Simulation summary

DFT (PBEsol) gives polar orthorhombic (Pca21) ZrO2 with Y on 6.25% of the cation sites and Mo on 3.12% of the cation sites (stress-free, one quasi-random Zr29Y2MoO64 cell, uniform polarization reversal with oxygen crossing the cation planes, through Pbcm) (remark: the same calculation in r2SCAN+rVV10 missed its lab check; real films switch at far lower fields) an intrinsic Ec from the steepest slope of the path (forward) of 14.6 MV/cm and a backward-switching intrinsic Ec, from the steepest gradient of the energy–polarization path of 14.5 MV/cm.
binary-encounter-Bethe (BEB) theory on G0W0 levels//ωB97X-D3(BJ) predicts that gaseous RhCp(NH3) (name: ammine(cyclopentadienyl)rhodium) (remark: not checked against measurements) has an ionization rate constant Kiz for Maxwellian electrons at Te = 2 eV of 3.3e-15 m³/s, an ionization rate constant Kiz for Maxwellian electrons at Te = 3 eV of 1.5e-14 m³/s, an ionization rate constant Kiz for Maxwellian electrons at Te = 5 eV of 6.1e-14 m³/s and an ionization rate constant Kiz for Maxwellian electrons at Te = 10 eV of 2.3e-13 m³/s.
r2SCAN molecular dynamics gives the recoil ejection of F from the surface of reconstructed amorphous InGaZnO4 with OH, plus 5.2 HF per nm² (F atom 0.69 Å below the topmost atom, with 1 F-Zn bond to the surface, 6.383 eV recoil along the outward surface normal, 1.16 nm² cell, 0 K, single trajectory) (remark: the fragment may still share charge with the slab where its flight was stopped; a learned potential made the glass) a maximum restoring force F_max on F of 1.49 eV/Å, an upward displacement of the F atom at maximum force of 2.41 Å, an off-normal flight angle at the point of F escape of 22 degrees, an in-plane Ek of the F recoil as it escapes the surface of 0.25 eV, a slab kinetic energy at the moment of F escape of 0.54 eV and a largest slab-atom displacement at the moment the ejected F comes clear of 1.57 Å.
HSE06 hybrid DFT gives the Ca_{Al}–C_{Al} pair in corundum (aluminium oxide) (charge +1, spin 1/2, about C1 symmetry, nucleus: O with 3 Al at 1.78 to 1.94 Å, 2.2 Å from the atom with the most spin) (remark: a lower, rearranged state exists) an isotropic hyperfine interaction with the oxygen-17 nucleus of -66.3 MHz, an anisotropic ¹⁷O hyperfine coupling constant b (A∥ = a + 2b) of -41.0 MHz, a ¹⁷O quadrupolar coupling constant CQ of 5.92 MHz, a ηQ of 0.65, a Voronoi spin population of the atom of 0.244 electrons and a Ns↑ − Ns↓ in the atom's PAW sphere of 0.010 electrons.
r2SCAN+rVV10 predicts that B1-phase AlN with Li occupying 12.5% and Si occupying 25% of cation sites (cell and ions relaxed to zero stress, single Al30Si12Li6N48 SQS cell) has a cell volume per cation of 16.04 Å3.
DD-RSH-CAM gives interstitial K in 2H-MoTe2 in P63/mmc (remark: a lower state may be missing; this method missed its lab check) a q_max (stable charge states) of 1 e and a minimum stable charge q_min of 0.00 e.
r2SCAN meta-GGA predicts that a Ga atom (bonded to 4 O at 1.79 to 1.87 Å) in amorphous Ga-Zn oxide (Ga:Zn = 1:1) (defect-free, quenched sample 5) (remark: such values missed their lab check; a learned potential made the glass) has a nuclear quadrupole coupling constant C_Q of ⁷¹Ga of -19.7 MHz and an asymmetry parameter η of the electric field gradient tensor of 0.28.
LAK ΔSCF on r2SCAN geometries gives an O atom (neighbours Ga at 1.81 Å (which has 4 O), Zn at 2.08 Å (5 O), In at 2.14 Å (5 O); 2.91 Å from the defect) at interstitial H (charge -1; as H on metal; nearest metals Ga at 1.6 Å, Zn at 2.6 Å, Ga at 2.8 Å, Zn at 2.9 Å and In at 3.0 Å) in amorphous In-Ga-Zn oxide (In:Ga:Zn = 1:2:1) (remark: not checked against measurements; a learned potential made the glass; usually not the lowest form at this charge; includes a lasting rearrangement of the glass; without the cell's charged background, about 0.2 eV higher per unit of positive charge) an O 1s BE shift vs. mean O BE of the defect-free film of -0.20 eV.
rev-vdW-DF2//r2SCAN+rVV10 gives the removal of one surface atom as MgF2(g) on MgO(111) after fluorination, with 13.1 bridging F/nm², plus 2.2 HF/nm² adsorbed (surface area of 0.92 nm² per cell) (remark: not checked against measurements; an upper bound) an energy required for removal at the least strongly held site found, any ligands being taken from the surface of 4.37 eV.
r2SCAN meta-GGA gives an O atom (bonded to 2 In and 1 Zn at 1.98 to 2.11 Å) in amorphous mixed oxide of indium, gallium and zinc in the atomic proportions 2:3:1 (melt-quench model no. 8, without defects) (remark: such values missed their lab check; a learned potential made the glass; the sign means little, as η is near 1) a C_Q(¹⁷O) of 5.14 MHz and an asymmetry parameter η of the electric field gradient tensor of 0.94.
r2SCAN+rVV10 predicts that Pca21 ZrO2 with N replacing 3.12% of the anions and H replacing 3.12% of the anions (polarization flipped uniformly in a stress-free Zr32O60N2H2 cell, Pbcm route with oxygen moving to the other side of the cation planes) has a mean anion displacement relative to the cations of 0.714 Å and an anion effective charge Z_eff averaged over its displacement of -1.95 e.
HISS gives interstitial H near the β-Ga2O3(010)/a-SiO2 interface (3.4 Å into the amorphous SiO2 from interface 1, bonded to 1 O at charge +1, bonded to 1 Si at charge -1, Fermi level at the VBM of β-Ga2O3, against H2 molecules) (remark: one site in one model; not checked against measurements) a defect formation energy in charge state 0 of 2.26 eV.
HSE06 hybrid DFT predicts that Cu_{La} in A-type lanthanum(III) oxide (N↑ − N↓ equivalent to 0 μB at q = 0 and 1 μB at q = -1) (remark: it has rearranged away from the named sites; such values missed their lab check) has an emission FWHM at 0 K for electron capture in charge state 0 of 0.56 eV.
r2SCAN meta-GGA predicts that an O atom (bonded to 4 In; 3.52 Å from the defect) at an O vacancy holding one H (charge -1; as H on metal; the missing O was bonded to 3 In; nearest metals In at 1.7 Å, In at 1.9 Å, In at 2.2 Å, In at 3.3 Å and In at 3.7 Å) in non-crystalline In2O3 (remark: such values missed their lab check; a learned potential made the glass; the structure isn't a minimum in HSE06; it may ionize in a larger cell; metals trap two of the electrons, and in HSE06 such forms are almost never as stable as charge +1; the sign means little, as η is near 1) has a C_Q(¹⁷O) of 2.77 MHz and an asymmetry parameter η of the electric field gradient tensor of 0.90.
optB88-vdW//rev-vdW-DF2 predicts that the reaction Ru(CH2CHCHCH2)(PhEt)* + O* → Ru(CH2CHCHCH2)* + cyclo[C(CH2CH3)CH(O)CHCHCHCH]* on Ru(10-15) precovered with 5.9 O per nm² (1.69 nm² cell, PhEt: ethylbenzene) (remark: the same calculation in rev-vdW-DF2 missed its lab check on clean surfaces' barriers; the layer rearranges into a higher form than its reference, and a lower one may exist; the search may have missed a lower arrangement of the layer; only an estimate, as no saddle converged) has an E_act vs. separately adsorbed reactants of 1.31 eV.
HSE06-D3(BJ)//r2SCAN+rVV10 predicts that the ligand transfer F* + Zn(acac)2 → acac* + ZnF(acac), which hands acac to a top Li atom (originally bonded to 5 F) on (100) LiF surface (surface area of 1.18 nm² per cell) (remark: not checked against measurements; crowded by its periodic images) has a pre-reaction adsorption energy, negative for a bound state of -1.57 eV.
harmonic transition-state theory on RPBE//rev-vdW-DF2 predicts that Al(CH3)3Cl_ads + Rh(CO)2_ads → Al(CH3)2Cl_ads + Rh(CH3)(CO)2_ads over Rh(100) (remark: the path may rise further; only an estimate, as no saddle converged; further bonds break past the saddle) has a log10 kb (s⁻¹ per site, unit coverages) at 300 °C of 1.8.
DFT (PBEsol) gives the band of the rock of NH2 bonded to two Mo (mixed with the twist of NH2 bonded to two Mo; the lower in wavenumber of 2 such; one mode per cell) at the reacting site after the step NH3 → NH2* + H* (NH3 dissociates at a bond to H) on Mo(110) with a (2×1) half-layer of O in threefold hollows (in-plane cell area of 1.1 nm²) (remark: such values missed their lab check in r2SCAN+rVV10; the product may have lower forms) a harm. freq. of 645 cm-1.
a mean-field microkinetic model on optB88-vdW//rev-vdW-DF2 (worse than guessing on published processes) predicts that thermal ALD of HfN on Hf/N-terminated HfN(100) from Hf(N(CH3)2)3Cp, then N2H4 (doses: 10 Pa for 2 s then 100 Pa for 10 s, with 5 s purges) (remark: this model missed its lab check; the model lacks some of a nitride's states, so a lack of growth may be false; growth from the precursor alone may be false; the model has no sink for the precursor's carbon, so any that stays limits growth; saturation is unsure, as dense layers rebuild the surface; self-limited growth, off the film's composition) has a net Hf GPC at 400 °C of 0.34 atoms/nm² and a net N GPC at 400 °C of 0.46 atoms/nm².
HSE06 on r2SCAN geometries gives an O atom (bonded to 2 Ga and 2 Zn; 2.59 Å from the defect) at interstitial H (charge -1; as H on metal; nearest metals Zn at 1.6 Å, Ga at 1.7 Å, Ga at 3.1 Å, Zn at 3.2 Å and Zn at 3.4 Å) in amorphous Ga-Zn oxide (Ga:Zn = 1:5) (remark: such values missed their lab check; a learned potential made the glass; usually not the lowest form at this charge) a C_Q(¹⁷O) of 2.99 MHz.
TASK predicts that Zn on Al's site near the interface of amorphous Al2O3 on amorphous In3GaZn2O8 (4.8 Å into the amorphous Al2O3 from interface 2, at a site bonded to 5 O) (remark: one site in one model; shallow levels aren't counted) has a charge state stable throughout the band gap of amorphous In3GaZn2O8 of -1 e.
r2SCAN meta-GGA gives a V_N–O pair near the Al2O3/GaN(0001) heterointerface (N-face GaN(000-1)/Al2O3, interface no. 2, 6.2 Å on the GaN side) (remark: one site in one model; not checked against measurements) an energy required to remove the O atom to a free neutral atom at fixed defect charge +1 of 8.21 eV, a binding energy with respect to free atomic oxygen (positive if favorable) for a Fermi level at the GaN valence band edge of 8.21 eV, an energy cost of removing the bound O as a free atom with EF at mid-gap of GaN of 8.21 eV and an E_bind(O) (isolated-atom reference, exothermic positive, EF = E_CBM of GaN) of 8.19 eV.
DFT (PBEsol) gives Ti_4 on single-layer MoSe2 (lowest-energy structure found, unreacted with the surface) (remark: the same calculation in r2SCAN+rVV10 missed its lab check; rests on an intact structure that is metastable against reacting with the surface) a −E_form per atom of the adsorbed cluster, relative to isolated adatoms (positive = stable) of 1.40 eV, an energy required to detach a single atom from the cluster onto the bare surface as an isolated adatom of 1.10 eV, an E/atom above the bulk metal of 1.93 eV, a cluster binding energy per atom with respect to atoms in vacuum (> 0 if bound) of 3.90 eV and a dissociation energy into adsorbed 2-atom and 2-atom clusters of 2.86 eV.
ωB97M-V//ωB97X-D3(BJ) predicts that the gas-phase dissociative ionization e⁻ + NbF5(PMe3) → NbF4(PMe3)⁺ + F + 2 e⁻ (remark: not checked against measurements) has a 0 K thermochemical threshold energy of 12.04 eV.
r2SCAN meta-GGA predicts that an O atom (bonded to 1 In, 1 Ga and 1 Zn; 3.60 Å from the defect) at interstitial H (charge -1; as a hydroxyl; nearest metals Zn at 2.3 Å, Zn at 2.4 Å, Zn at 2.5 Å, Zn at 2.6 Å and In at 2.8 Å) in amorphous mixed oxide of indium, gallium and zinc in the atomic proportions 2:1:3 (remark: such values missed their lab check; a learned potential made the glass; metals trap two of the electrons, and in HSE06 such forms are almost never as stable as charge +1; includes a lasting rearrangement of the glass) has a C_Q(¹⁷O) of -4.08 MHz and an asymmetry parameter η of the electric field gradient tensor of 0.84.
r2SCAN+rVV10 predicts that the etch step *YF3 + *O + HF(g) + H2O(g) → *YF3-F + *O-H + H2O(g) (HF splitting its H-F bond over YF3 and O, with H2O as the proton's relay) on fluorinated bixbyite-phase Y2O3(111), surface F density 9.3 nm⁻² (simulation cell of 1.94 nm²) (remark: one edge is a state of the slab's back; the surface has many forms, and lower ones may exist) has a highest occupied orbital energy of the initial slab on the absolute vacuum scale of -5.62 eV, a position of the slab's lowest empty level prior to reaction, with the vacuum level set to zero of -2.05 eV and a slab HOMO energy vs. vacuum after reaction, with any gas-phase product removed of -6.13 eV.
TASK predicts that interstitial H near the interface of SiO2 on relaxed Si0.5Ge0.5(001) (8.6 Å into the Si0.5Ge0.5 from interface 1, bonded to 2 Si at charge +1, bonded to 1 Si at charge -1) (remark: one site in one model; a metastable level in HSE06; the same calculation in HSE06 missed its lab check) has an ε(+1/0) − E_VBM, Si0.5Ge0.5 of 0.49 eV and an ε(0/-1) − E_VBM, Si0.5Ge0.5 of 0.04 eV.
PBEsol ΔSCF on HSE06 geometries gives an N atom (bonded to 1 H at 1.02 Å and 2 Si at 1.71 to 1.76 Å; 2.9 Å from the defect's centre; 5.6 Å into the amorphous Si3N4 from the other interface) at an N vacancy (charge +1; 3.6 Å into the amorphous Si3N4 from the interface) in a stack of (111)Si/Si3N4 structure (remark: atoms' shifts narrowly missed their lab check; one small model of the interface; atoms move off their sites) a nitrogen 1s binding energy minus its average over the interior of the amorphous Si3N4 lacking the defect of 1.56 eV, an initial-state component of the N 1s binding-energy shift, referenced to the average peak position inside the pristine a-Si3N4 of 1.44 eV and a core-hole screening part of the nitrogen 1s XPS peak shift from the mean position inside the defect-free amorphous Si3N4 layer of 0.12 eV.
rev-vdW-DF2 gives an ordered monolayer of the sulfonic acid C6H6O3S (R-SO3H → RSO3* + H*, R = phenyl, H* on a surface anion) on unpassivated (10-10) face of wurtzite ZnO (grafting density 2.39 molecules/nm², 2 per simulation cell) a mean molecule–substrate bond count of 2 per molecule and an average length of the bonds between the molecule's oxygen and surface zinc of 2.07 Å.
DD-PBE0 on HSE06 geometries predicts that Cr_{Ti} in anatase (titanium(IV) oxide) (charge 0, spin 1, about C2v symmetry, nucleus: O with 2 Ti at 1.88 to 1.89 Å and 1 Cr at 2.06 Å, 2.06 Å from the atom with the most spin) has an isotropic hyperfine interaction with the oxygen-17 nucleus of 0.26 MHz, an anisotropic ¹⁷O hyperfine coupling constant b (A∥ = a + 2b) of -1.88 MHz, a ¹⁷O quadrupolar coupling constant CQ of 1.76 MHz and a Voronoi spin population of the atom of 0.008 electrons.
r2SCAN-D4//rev-vdW-DF2 gives solid C4H10BCl3O (SMILES CC[O+](CC)[B-](Cl)(Cl)Cl) (molecular crystal, space group Pbcn, 8 formula units per primitive cell) (remark: the same calculation in rev-vdW-DF2 missed its lab check on differences between like compounds; melting and decomposition are ignored) a log10 VP (Pa, 25 °C) of 0.5, a log10 VP (Pa, 50 °C) of 1.6, a log10 VP (Pa, 100 °C) of 3.4, a log10 VP (Pa, 150 °C) of 4.8 and a sublimation temperature at 1 Torr vapor pressure of 336 K.
TASK on r2SCAN geometries gives beryllium-doped silicon (Fd-3m) with a substitutional dopant concentration of 7.7×10²⁰ cm⁻³ (1.56 at.%) (periodically repeated neutral dopants, lattice constants fixed at the undoped r2SCAN values, no SOC) (remark: the same calculation in HSE06 missed its lab check) a computed carrier-induced bandgap shift at matched hole density (undoped host, uniform neutralising background) of 0.034 eV, an optical mass of the pristine host at the same hole density with compensating jellium of 0.363 m0 and an unscreened ħω_p (undoped host, same hole concentration in jellium) of 2.42 eV.